Computed values

EuAuZn₂Ge (space group Fmm2) | MACE-MPA-0 (machine-learned potential) | average volume per atom 20.6 Å³ per atom
ZnCdHg₂Te₄ (space group P4̄2m) | GGA-PBEsol | average volume per atom 32.5 Å³ per atom
La₂PdZn (space group P2₁/m) | PET-MAD-S 1.6 (machine-learned potential) (remark: doubtful: it relaxed to a cell whose proportions differ from the given one's by over 8%) | average volume per atom 26.3 Å³ per atom
Sn₃TiTe₈ (space group R3̄m) | rev-vdW-DF2 | average volume per atom 31.1 Å³ per atom
MgCd₃S₃Se (space group Pmmm) | GGA-PBEsol | average volume per atom 19.9 Å³ per atom
YNb₂Ru₃ (space group P4/mmm) | GGA-PBEsol | average volume per atom 16.7 Å³ per atom
TaW (space group R3) | GGA-PBEsol | average volume per atom 16.9 Å³ per atom
NbRu5Al4 (space group P4/mmm) | r²SCAN | average volume per atom 13.8 Å³ per atom